Task: estimate the rev-vdW-DF2 result for PbZnSSe (P-6m2).
Answer: E_f -0.5 eV atom⁻¹